DFT results

(111)B-oriented GaAs with a clean 2×2 surface, reaction H2(g) → H* + H* (dissociative adsorption) at two atoms of one trimer (bare As and bare As), surface cell area 1.66 nm² by r2SCAN+rVV10 -> d(H–As) in the product (shorter of the two new bonds) 1.52 Å, final-state H–As bond length (longer of the two bonds formed) 1.52 Å